Calculations on Cs2RbKCl2F2 in P2/m with optPBE-vdW (remark: doubtful: the cell and its end members may not have kept one structure) yield a mixing energy relative to Cs2RbKF4 and Cs2RbKCl4 in the P2/m structure of 99.05 meV atom⁻¹.